Simulation summary

| compound | case | functional | remark | result |
|---|---|---|---|---|
| bare Mo(110) slab | reaction HfCp2Me2 → Hf(C5H5)2Me* + Me* (HfCp2Me2 = bis(cyclopentadienyl)dimethylhafnium), A = 1.12 nm² per cell | r2SCAN+rVV10 | this method missed its lab check on barriers; a higher saddle may lie on the way; a lower path may exist; other bonds change too | energy of the transition state with respect to the separated reactants -2.18 eV; largest local barrier along the path, from an on-path minimum 0.17 eV |
| clean TiN (100) facet | reaction ZrCp(NMe2)3 → Zr(C5H5)(NMe2)2* + NMe2* (ZrCp(NMe2)3 = (cyclopentadienyl)tris(dimethylamido)zirconium), cell footprint 1.16 nm², gas pressure set to 10 Pa | transition-state theory on optB88-vdW//r2SCAN+rVV10 | r2SCAN+rVV10 missed its lab check on sticking probabilities; a higher saddle may lie on the way; a structure isn't fully relaxed; crowded by its periodic images; the product can fall back, so it assumes a further step that takes 1 s | common logarithm of the net per-site reaction rate in s⁻¹ at 150 °C, competition from other reactions ignored 2.8; common logarithm of the net per-site reaction rate in s⁻¹ at 250 °C, competition from other reactions ignored 4.0; common logarithm of the net per-site reaction rate in s⁻¹ at 350 °C, competition from other reactions ignored 2.9; common logarithm of the net per-site reaction rate in s⁻¹ at 450 °C, competition from other reactions ignored 0.1 |
| amorphous HfO2 with 6.7 OH per nm² | reaction [CHO2]* + Hf(NMe2)4 → NMe2* + [CHO2]Hf(NMe2)3* (Hf(NMe2)4 = tetrakis(dimethylamido)hafnium) at a full inhibitor layer of HCOOH (bound by HCOOH + OH* → CHO2* + H2O; 6.7 per nm²), 1.19 nm² cell, gas at 10 Pa | transition-state theory on r2SCAN+rVV10 | not checked against measurements; from a constrained structure, not a true saddle; one patch of a glass that a learned potential made; the top lies beyond the product, and no barrier on the way was located; with estimated vibrations | Arrhenius activation energy referenced to the adsorbed state at 250 °C 0.15 eV; log10 A (s⁻¹), reaction from the adsorbed state, 250 °C 13.1; log10 k_fwd (k_fwd in s⁻¹, adsorbed reactant) at 250 °C 11.6 |
| amorphous SiO2 with 4.1 OH per nm² | reaction O-H* + LaCp3 → O-La(C5H5)2* + CpH (LaCp3 = tris(cyclopentadienyl)lanthanum) at a full inhibitor layer of (dimethylamino)trimethylsilane (bound by SiMe3(NMe2) + H* → SiC3H9* + C2H7N; 2.8 per nm²), less one molecule per cell,, 1.45 nm² cell, gas at 10 Pa | transition-state theory on ωB97M-V//r2SCAN+rVV10 | not checked against measurements; one patch of a glass that a learned potential made; the slab has a lower form; with estimated vibrations | common logarithm of the net per-site reaction rate in s⁻¹ at 150 °C, competition from other reactions ignored 1.9; common logarithm of the net per-site reaction rate in s⁻¹ at 250 °C, competition from other reactions ignored 1.2; common logarithm of the net per-site reaction rate in s⁻¹ at 350 °C, competition from other reactions ignored 0.7 |
| bare Cu(111) slab | HfCl4 adsorbed on a full inhibitor layer of pinacolborane (bound by HBpin → BC6H12O2* + ½ H2; 2.7 per nm²), less one molecule per cell,, A = 1.48 nm² per cell | rev-vdW-DF2//r2SCAN+rVV10 | not checked against measurements; the inhibitors move aside, over an unknown barrier | ΔE_ads for the molecularly adsorbed state (negative = stable) -1.10 eV |
| wurtzite CoO(0001) with 5.7 bridging OH per nm² (a model of cobalt's native oxide), carrying the product of MoO2Cl2 → MoO2Cl* + Cl* | H2 adsorbed, cell footprint 1.40 nm², gas pressure set to 10 Pa | transition-state theory on optB88-vdW//r2SCAN+rVV10 | not checked against measurements; this method nearly closes the oxide's gap | lg θ_eq for molecular adsorption at 250 °C, with no reactions considered -7.7 |
| amorphous WO3 with 4.1 OH per nm² (a model of tungsten's native oxide) | reaction O-[C5H13O2Si]* + MoO2Cl2 → O-MoOCl2(O[C5H13O2Si])* at a full inhibitor layer of trimethoxy(propyl)silane (bound by Si(nPr)(OMe)3 + H* → SiC5H13O2* + CH4O; 2.0 per nm²), less one molecule per cell,, 1.46 nm² cell, gas at 10 Pa | transition-state theory on r2SCAN+rVV10 | not checked against measurements; from a constrained structure, not a true saddle; one patch of a glass that a learned potential made; the product can fall back, so it assumes a further step that takes 1 s; with estimated vibrations | common logarithm of the net per-site reaction rate in s⁻¹ at 250 °C, competition from other reactions ignored -12.4; common logarithm of the net per-site reaction rate in s⁻¹ at 400 °C, competition from other reactions ignored -12.7; common logarithm of the net per-site reaction rate in s⁻¹ at 550 °C, competition from other reactions ignored -12.9 |
| amorphous InGaZnO4 with 6.9 OH per 100 Å² of surface | reaction Ru(PhEt)(Et-chd) → Ru(PhEt)* + Et-chd (Ru(PhEt)(Et-chd) = (1-ethyl-1,4-cyclohexadiene)(ethylbenzene)ruthenium), cell footprint 1.16 nm², gas pressure set to 10 Pa | transition-state theory on r2SCAN+rVV10 | not checked against measurements; one patch of a glass that a learned potential made; the slab has a lower form; with estimated vibrations | Arrhenius-form activation energy for release of the gaseous product from the surface at 250 °C 0.77 eV; log10(ν_des / s⁻¹) of the gaseous product at 250 °C 14.4; log10[k_des(product) (s⁻¹)] at 250 °C 7.0 |
| wurtzite ZnO(0001) surface hydroxylated with 5.6 OH/nm² at bridging sites | reaction [C4H9S]* + Hf(NMe2)4 → NMe2* + [C4H9S]Hf(NMe2)3 (Hf(NMe2)4 = tetrakis(dimethylamido)hafnium) at a full inhibitor layer of butanethiol (bound by BuSH + OH* → C4H9S* + H2O; 5.5 per nm²), A = 1.44 nm² per cell | optB88-vdW//r2SCAN+rVV10 | not checked against measurements; from a constrained structure, not a true saddle; the polar slab has an unscreened field | energy of the transition state with respect to the separated reactants 6.53 eV; surface reaction barrier starting from the adsorbed state 7.29 eV |
| bare Ru(0001) slab | reaction Ru(tmm)(CO)3 → Ru(tmm)(CO)2* + CO* (Ru(tmm)(CO)3 = tricarbonyl(trimethylenemethane)ruthenium) at a full inhibitor layer of diethyl disulfide (bound by Et2S2 → 2 C2H5S*; 2.5 per nm²), cell footprint 1.57 nm², gas pressure set to 10 Pa | transition-state theory on r2SCAN+rVV10 | not checked against measurements; from a constrained structure, not a true saddle; the inhibitors move aside, over an unknown barrier; the top may be a constrained point on the way into the layer; with estimated vibrations | Arrhenius activation energy referenced to the adsorbed state at 250 °C 0.75 eV; log10 A (s⁻¹), reaction from the adsorbed state, 250 °C 12.5; log10 k_fwd (k_fwd in s⁻¹, adsorbed reactant) at 250 °C 5.2; log10 of the reverse rate constant in s⁻¹ at 250 °C -1.6; lg(r_f / s⁻¹) per site, reverse reaction excluded, T = 250 °C -5.2 |
| bare W(110) slab | reaction Hf(NMe2)4 → C8H23HfN4* + H* (by C-H scission; Hf(NMe2)4 = tetrakis(dimethylamido)hafnium) at a full inhibitor layer of (dimethylamino)dimethyl(octyl)silane (bound by SiMe2(nOct)(NMe2) → SiC11H26N* + CH3*; 1.3 per nm²), cell footprint 1.48 nm², gas pressure set to 10 Pa | transition-state theory on optB88-vdW//r2SCAN+rVV10 | not checked against measurements; assumes that the H is carried off; its electronic state is in doubt; with estimated vibrations | common logarithm of the net per-site reaction rate in s⁻¹ at 150 °C, competition from other reactions ignored -6.3; common logarithm of the net per-site reaction rate in s⁻¹ at 250 °C, competition from other reactions ignored -6.4; common logarithm of the net per-site reaction rate in s⁻¹ at 350 °C, competition from other reactions ignored -6.4 |
| amorphous Al2O3 with 7.2 OH per 100 Å² of surface | reaction [C6H6N]* + GaCl3 → Cl* + [C6H6N]GaCl2 at a full inhibitor layer of aniline (bound by aniline + OH* → C6H6N* + H2O; 4.5 per nm²), cell footprint 1.11 nm², gas pressure set to 10 Pa | transition-state theory on optB88-vdW//r2SCAN+rVV10 | not checked against measurements; an unconfirmed saddle; one patch of a glass that a learned potential made; the slab has a lower form; with estimated vibrations | common logarithm of the net per-site reaction rate in s⁻¹ at 150 °C, competition from other reactions ignored -15.7; common logarithm of the net per-site reaction rate in s⁻¹ at 250 °C, competition from other reactions ignored -13.1; common logarithm of the net per-site reaction rate in s⁻¹ at 350 °C, competition from other reactions ignored -11.3 |